Computed values

[mBJ] Lu4Te3O4 [C2/m] (remark: doubtful): electron effective mass = 0.06 mₑ